Simulation summary

According to HSE06 hybrid DFT, TiPdCuIn [F-43m] has a stiffness matrix element C44 of 81.96 GPa and an isotropic Poisson ratio (VRH) of 0.370.
At the HSE06 hybrid DFT level, monoclinic SnPbMg2SeTe3 [Pm, #6] shows a computed smallest valence-to-conduction band gap at the same k-point of 1.542 eV.